BaLa2Mn2O7 in I4/mmm was studied in r2SCAN+rVV10, where its mean density of states in a window of roughly ±0.4 eV centred on E_F equals 0.086 states/eV per atom, its spin polarisation near the Fermi level equals 99.66 % and its maximum spin magnetic moment on a single atom equals 3.537 μ_B.
Within HSE03, SrMg4Ge3 in P4/mmm is found to have a mean density of states in a window of roughly ±0.4 eV centred on E_F of 0.135 states/eV per atom.